{"formula": "Li4Co2Si3 (lithium cobalt silicide)", "sg": "P-62m", "xc": "r2SCAN+rVV10", "density [g/cm³]": 3.11, "energy above competing phases [meV/atom]": 405, "cohesive energy [eV/atom]": 3.39, "states at Fermi level [per eV per atom]": 0.45}
{"formula": "hexagonal vanadium disilicide", "xc": "GGA-PBEsol", "density [g/cm³]": 4.77, "energy above competing phases [meV/atom]": -208, "states at Fermi level [per eV per atom]": 0.70, "expt.": "density = 4.6 g/cm³ (300 K)"}
{"formula": "Hg2Cd3Se3S2", "sg": "C222", "xc": "r2SCAN+rVV10", "density [g/cm³]": 6.34, "energy above competing phases [meV/atom]": 34, "cohesive energy [eV/atom]": 2.50}
{"formula": "SrB5C2N2H3", "sg": "Cmc21", "xc": "r²SCAN", "density [g/cm³]": 2.67, "energy above competing phases [meV/atom]": 54, "cohesive energy [eV/atom]": 5.60}
{"formula": "V5S8 (pentavanadium octasulfide)", "sg": "C2/m", "xc": "r²SCAN", "density [g/cm³]": 3.76, "energy above competing phases [meV/atom]": -21, "cohesive energy [eV/atom]": 4.81, "expt.": "density = 3.9 g/cm³ (single crystal, F2/m setting, measured density)"}
{"formula": "Tl2WO6 (thallium tungsten oxide)", "sg": "P321", "xc": "r2SCAN+rVV10", "density [g/cm³]": 9.67, "energy above competing phases [meV/atom]": 35, "cohesive energy [eV/atom]": 4.83}
{"formula": "CsScTe2 (cesium scandium telluride)", "sg": "R-3m", "xc": "r2SCAN+rVV10", "density [g/cm³]": 5.07, "energy above competing phases [meV/atom]": -34, "cohesive energy [eV/atom]": 3.98}
{"formula": "ReAg3O4Te", "sg": "P2_13", "xc": "r²SCAN", "density [g/cm³]": 6.21, "energy above competing phases [meV/atom]": 44, "cohesive energy [eV/atom]": 4.22}
{"formula": "Pb2Ir2O7", "sg": "Fd-3m", "xc": "r²SCAN", "density [g/cm³]": 11.16, "energy above competing phases [meV/atom]": -25, "cohesive energy [eV/atom]": 4.72}
{"formula": "SrAgAs (strontium silver arsenide)", "sg": "F-43m", "xc": "GGA-PBEsol", "density [g/cm³]": 5.97, "energy above competing phases [meV/atom]": 255, "states at Fermi level [per eV per atom]": 0.00}
{"formula": "BO (boron monoxide)", "sg": "R-3m", "xc": "r2SCAN+D4", "density [g/cm³]": 1.76, "energy above competing phases [meV/atom]": 299}
{"formula": "NaCuSnTe2 (sodium copper tin telluride)", "sg": "Pnma", "xc": "r2SCAN+rVV10", "density [g/cm³]": 5.29, "cohesive energy [eV/atom]": 3.16}
{"formula": "TaCoGe (tantalum cobalt germanide)", "sg": "F-43m", "xc": "r²SCAN", "density [g/cm³]": 11.43, "energy above competing phases [meV/atom]": -202, "cohesive energy [eV/atom]": 5.99}
{"formula": "Ba3Sb2Te6", "sg": "R-3c", "xc": "r²SCAN", "density [g/cm³]": 5.05, "energy above competing phases [meV/atom]": 83, "cohesive energy [eV/atom]": 3.39}
{"formula": "MgBeSn2As4 (magnesium beryllium tin arsenide)", "sg": "I-4", "xc": "r2SCAN+rVV10", "density [g/cm³]": 4.82, "energy above competing phases [meV/atom]": 23, "cohesive energy [eV/atom]": 3.41}
{"formula": "La2Gd4O9 (lanthanum gadolinium oxide)", "sg": "C2/m", "xc": "r²SCAN", "density [g/cm³]": 7.60, "energy above competing phases [meV/atom]": 32, "cohesive energy [eV/atom]": 6.98}